MnAs2O6 in P-31m (spins 120° spiral) was studied in AM05+U, where its magnetization M equals 0.00 μB/atom.